{"formula": "Li8N2Po", "sg": "I41md", "xc": "r2SCAN meta-GGA", "effective mass of electrons [m₀]": 0.28}